ordered ZrIn0.5Al0.5 (110) surface (space group P4/mmm, tetragonal), 4.3 Å film
functional: HSE
theoretical bandgap energy: 0.00 eV